First-principles data

With HSE06, we obtain for intermetallic Y2Ir2In [#71] (biaxially strained by -1.5% in the (100) plane) a lowest zone-centre optic mode frequency (negative when imaginary) of 78.55 1/cm.
With r2SCAN, we obtain for Cd3HgS2Te2 [#156] (under 6 GPa) a cell volume per atom of 27.3 A^3/atom.